Simulation summary

Crystal & Symmetry & System & Method & Magnetic moment [μB/atom] \\
\hline
MnFe$_{2}$Pd$_{4}$Pt$_{5}$ & Pmm2 & +2% strain applied along the [010] axis & r²SCAN & 1.16 \\